Q: What does r²SCAN give for Ga4SiO8 in C2/m, no. 12 (evaluated at temperature T = 300 K)?
A: The intragrain lattice thermal conductivity along a for a grain size of 100 nm is 4.6 W/mK, the intragrain lattice thermal conductivity along b for a grain size of 100 nm is 12 W/mK and the intragranular κ_lat along the c axis (grain size 100 nm) is 5.5 W/mK.

Task: estimate the r²SCAN result for Ni8GeSi7 in P-1, no. 2 (evaluated at temperature T = 300 K) (remark: metallic, and in good metals electrons carry most of the heat; the lattice part leaves out scattering by electrons, so may be too high).
Answer: intragrain lattice thermal conductivity along a for a grain size of 100 nm 5.1 W/mK, intragrain lattice thermal conductivity along b for a grain size of 100 nm 5.0 W/mK and intragranular κ_lat along the c axis (grain size 100 nm) 4.8 W/mK

Task: estimate the r²SCAN result for monazite-type LaAsO4 (evaluated at temperature T = 600 K).
Answer: intragrain lattice thermal conductivity along a for a grain size of 100 nm 1.7 W/mK, intragrain lattice thermal conductivity along b for a grain size of 100 nm 1.4 W/mK and intragranular κ_lat along the c axis (grain size 100 nm) 1.6 W/mK

Task: estimate the r²SCAN result for Sr2Ga2SiO7 in P21 (at 600 K).
Answer: intragrain lattice thermal conductivity along a for a grain size of 100 nm 1.1 W/mK, intragrain lattice thermal conductivity along b for a grain size of 100 nm 1.4 W/mK and intragranular κ_lat along the c axis (grain size 100 nm) 1.3 W/mK

Q: What does r2SCAN+rVV10 give for La2TeS2 in Immm (at 300 K)?
A: The intragrain lattice thermal conductivity along a for a grain size of 100 nm is 3.1 W/mK, the intragrain lattice thermal conductivity along b for a grain size of 100 nm is 2.5 W/mK and the intragranular κ_lat along the c axis (grain size 100 nm) is 1.4 W/mK.

Task: estimate the r²SCAN result for TiPdTeO6 in P-31c, no. 163 (evaluated at temperature T = 300 K).
Answer: intragrain lattice thermal conductivity along a for a grain size of 100 nm 5.9 W/mK, intragrain lattice thermal conductivity along b for a grain size of 100 nm 5.9 W/mK and intragranular κ_lat along the c axis (grain size 100 nm) 4.7 W/mK

Q: What does r2SCAN+rVV10 give for SrBa2S3 in P-3m1, no. 164 (evaluated at temperature T = 300 K)?
A: The intragrain lattice thermal conductivity along a for a grain size of 100 nm is 3.0 W/mK, the intragrain lattice thermal conductivity along b for a grain size of 100 nm is 3.0 W/mK and the intragranular κ_lat along the c axis (grain size 100 nm) is 2.6 W/mK.

Q: What does r²SCAN give for MgSr3GeN4 in Pnna, no. 52 (evaluated at temperature T = 300 K)?
A: The intragrain lattice thermal conductivity along a for a grain size of 100 nm is 2.6 W/mK, the intragrain lattice thermal conductivity along b for a grain size of 100 nm is 3.0 W/mK and the intragranular κ_lat along the c axis (grain size 100 nm) is 2.2 W/mK.

Task: estimate the r²SCAN result for SmKF4 in Pnma, no. 62 (evaluated at temperature T = 300 K).
Answer: intragrain lattice thermal conductivity along a for a grain size of 100 nm 2.1 W/mK, intragrain lattice thermal conductivity along b for a grain size of 100 nm 3.6 W/mK and intragranular κ_lat along the c axis (grain size 100 nm) 1.2 W/mK

Task: estimate the r2SCAN+rVV10 result for PdTe2O5 in C2/c (at 300 K).
Answer: intragrain lattice thermal conductivity along a for a grain size of 100 nm 2.2 W/mK, intragrain lattice thermal conductivity along b for a grain size of 100 nm 2.0 W/mK and intragranular κ_lat along the c axis (grain size 100 nm) 2.6 W/mK

Task: estimate the r²SCAN result for Na3SbO4 in P2/c (at 300 K).
Answer: intragrain lattice thermal conductivity along a for a grain size of 100 nm 2.6 W/mK, intragrain lattice thermal conductivity along b for a grain size of 100 nm 1.9 W/mK and intragranular κ_lat along the c axis (grain size 100 nm) 3.1 W/mK

Q: What does r2SCAN+U give for Mn5Sr6O15 in R32, no. 155 (evaluated at temperature T = 300 K)?
A: The intragrain lattice thermal conductivity along a for a grain size of 100 nm is 1.2 W/mK, the intragrain lattice thermal conductivity along b for a grain size of 100 nm is 1.2 W/mK and the intragranular κ_lat along the c axis (grain size 100 nm) is 3.1 W/mK.

Q: What does r²SCAN give for Gd5Lu3O12 in I212121 (at 600 K)?
A: The intragrain lattice thermal conductivity along a for a grain size of 100 nm is 3.3 W/mK, the intragrain lattice thermal conductivity along b for a grain size of 100 nm is 3.4 W/mK and the intragranular κ_lat along the c axis (grain size 100 nm) is 3.2 W/mK.

Task: estimate the r2SCAN+rVV10 result for Ca3As4 in Fdd2 (at 300 K).
Answer: intragrain lattice thermal conductivity along a for a grain size of 100 nm 1.6 W/mK, intragrain lattice thermal conductivity along b for a grain size of 100 nm 1.3 W/mK and intragranular κ_lat along the c axis (grain size 100 nm) 1.4 W/mK

Q: What does r²SCAN give for BaC4O4 in I4/mcm, no. 140 (evaluated at temperature T = 600 K)?
A: The intragrain lattice thermal conductivity along a for a grain size of 100 nm is 1.2 W/mK, the intragrain lattice thermal conductivity along b for a grain size of 100 nm is 1.2 W/mK and the intragranular κ_lat along the c axis (grain size 100 nm) is 1.9 W/mK.

Task: estimate the r²SCAN result for AgCaAs in Pnma, no. 62 (evaluated at temperature T = 300 K).
Answer: intragrain lattice thermal conductivity along a for a grain size of 100 nm 1.0 W/mK, intragrain lattice thermal conductivity along b for a grain size of 100 nm 1.1 W/mK and intragranular κ_lat along the c axis (grain size 100 nm) 0.89 W/mK

Q: What does r2SCAN+rVV10 give for GeAsSe in C2/m (at 600 K)?
A: The intragrain lattice thermal conductivity along a for a grain size of 100 nm is 0.55 W/mK, the intragrain lattice thermal conductivity along b for a grain size of 100 nm is 5.8 W/mK and the intragranular κ_lat along the c axis (grain size 100 nm) is 1.8 W/mK.

Task: estimate the r²SCAN result for GaPdLiF6 in P-31c, no. 163 (evaluated at temperature T = 300 K).
Answer: intragrain lattice thermal conductivity along a for a grain size of 100 nm 4.0 W/mK, intragrain lattice thermal conductivity along b for a grain size of 100 nm 4.0 W/mK and intragranular κ_lat along the c axis (grain size 100 nm) 4.2 W/mK

Q: What does r²SCAN give for In6Sr2BaO12 in P-6, no. 174 (evaluated at temperature T = 300 K)?
A: The intragrain lattice thermal conductivity along a for a grain size of 100 nm is 2.1 W/mK, the intragrain lattice thermal conductivity along b for a grain size of 100 nm is 2.1 W/mK and the intragranular κ_lat along the c axis (grain size 100 nm) is 6.1 W/mK.

Task: estimate the r2SCAN+rVV10 result for PdGeSeS2 in C2/m (at 300 K).
Answer: intragrain lattice thermal conductivity along a for a grain size of 100 nm 1.1 W/mK, intragrain lattice thermal conductivity along b for a grain size of 100 nm 21 W/mK and intragranular κ_lat along the c axis (grain size 100 nm) 0.93 W/mK

Task: estimate the r²SCAN result for PtCdSr3O6 in R-3c, no. 167 (evaluated at temperature T = 600 K).
Answer: intragrain lattice thermal conductivity along a for a grain size of 100 nm 1.7 W/mK, intragrain lattice thermal conductivity along b for a grain size of 100 nm 1.7 W/mK and intragranular κ_lat along the c axis (grain size 100 nm) 2.6 W/mK

Q: What does r²SCAN give for RhInBa3O6 in R-3c, no. 167 (evaluated at temperature T = 300 K)?
A: The intragrain lattice thermal conductivity along a for a grain size of 100 nm is 3.0 W/mK, the intragrain lattice thermal conductivity along b for a grain size of 100 nm is 3.0 W/mK and the intragranular κ_lat along the c axis (grain size 100 nm) is 6.1 W/mK.

Task: estimate the r2SCAN+rVV10 result for GaSr2SiP in P21/m, no. 11 (evaluated at temperature T = 600 K).
Answer: intragrain lattice thermal conductivity along a for a grain size of 100 nm 0.79 W/mK, intragrain lattice thermal conductivity along b for a grain size of 100 nm 2.0 W/mK and intragranular κ_lat along the c axis (grain size 100 nm) 0.77 W/mK

Task: estimate the r²SCAN result for Sr2ZnS3 in Pnma (at 600 K).
Answer: intragrain lattice thermal conductivity along a for a grain size of 100 nm 0.83 W/mK, intragrain lattice thermal conductivity along b for a grain size of 100 nm 1.3 W/mK and intragranular κ_lat along the c axis (grain size 100 nm) 0.76 W/mK

Task: estimate the r²SCAN result for V2Mg2SrO8 in I41cd, no. 110 (evaluated at temperature T = 600 K).
Answer: intragrain lattice thermal conductivity along a for a grain size of 100 nm 1.3 W/mK, intragrain lattice thermal conductivity along b for a grain size of 100 nm 1.3 W/mK and intragranular κ_lat along the c axis (grain size 100 nm) 1.7 W/mK

Q: What does r²SCAN give for TiSi2O6 in C2/c, no. 15 (evaluated at temperature T = 300 K)?
A: The intragrain lattice thermal conductivity along a for a grain size of 100 nm is 5.6 W/mK, the intragrain lattice thermal conductivity along b for a grain size of 100 nm is 5.8 W/mK and the intragranular κ_lat along the c axis (grain size 100 nm) is 10 W/mK.

Q: What does r²SCAN give for NbNd2KO6 in C2/m, no. 12 (evaluated at temperature T = 600 K)?
A: The intragrain lattice thermal conductivity along a for a grain size of 100 nm is 2.0 W/mK, the intragrain lattice thermal conductivity along b for a grain size of 100 nm is 2.3 W/mK and the intragranular κ_lat along the c axis (grain size 100 nm) is 1.7 W/mK.

Q: What does r²SCAN give for Pd4TiZrHfAs4 in Pm, no. 6 (evaluated at temperature T = 300 K) (remark: metallic, and in good metals electrons carry most of the heat; the lattice part leaves out scattering by electrons, so may be too high)?
A: The intragrain lattice thermal conductivity along a for a grain size of 100 nm is 1.5 W/mK, the intragrain lattice thermal conductivity along b for a grain size of 100 nm is 2.0 W/mK and the intragranular κ_lat along the c axis (grain size 100 nm) is 1.8 W/mK.

Q: What does r²SCAN give for RhO(OH) in Pmn21 (at 600 K)?
A: The intragrain lattice thermal conductivity along a for a grain size of 100 nm is 35 W/mK, the intragrain lattice thermal conductivity along b for a grain size of 100 nm is 20 W/mK and the intragranular κ_lat along the c axis (grain size 100 nm) is 18 W/mK.

Task: estimate the r²SCAN result for Al2Sr2GeO7 in P21, no. 4 (evaluated at temperature T = 600 K).
Answer: intragrain lattice thermal conductivity along a for a grain size of 100 nm 1.3 W/mK, intragrain lattice thermal conductivity along b for a grain size of 100 nm 1.9 W/mK and intragranular κ_lat along the c axis (grain size 100 nm) 1.8 W/mK

Q: What does r²SCAN give for SnGaAsO6 in P-31c, no. 163 (evaluated at temperature T = 300 K)?
A: The intragrain lattice thermal conductivity along a for a grain size of 100 nm is 11 W/mK, the intragrain lattice thermal conductivity along b for a grain size of 100 nm is 11 W/mK and the intragranular κ_lat along the c axis (grain size 100 nm) is 12 W/mK.

Q: What does r2SCAN+rVV10 give for CaSrBa2Sb2O in Immm, no. 71 (evaluated at temperature T = 300 K)?
A: The intragrain lattice thermal conductivity along a for a grain size of 100 nm is 2.2 W/mK, the intragrain lattice thermal conductivity along b for a grain size of 100 nm is 2.0 W/mK and the intragranular κ_lat along the c axis (grain size 100 nm) is 0.74 W/mK.